With PET-OMat-S (machine-learned potential), we obtain for Hf1 Se4 Zr1 (space group No. 119) a lowest ω_opt(Γ) (< 0 if imaginary) of 27.22 cm^-1.
Calculations on Ge1 Hf1 O8 Si1 Zr1 (space group No. 82) with PET-OMAD-S (machine-learned potential) yield a volume per atom of 10 Å^3/atom.